Calculated properties

With RPBE on r²SCAN geometries, we obtain for one impact of a neutral 25 eV Ar atom on Si(100)-(2×1) dimer rows capped with one Cl per dimer atom, 6.8 Cl per nm² swapped for F (straight down the normal, aimed 1.31 Å off the Si atom sitting 2.5 Å below the top and 0.63 Å off the Si atom sitting 3.8 Å below the top, slab at 0 K) (remark: not checked against measurements; not converged with the k-mesh; one trajectory, not a mean) a lasting energy change (of the relaxed slab holding the Ar and whatever left it, at rest, over the untouched slab and the free projectile) of 7.71 eV.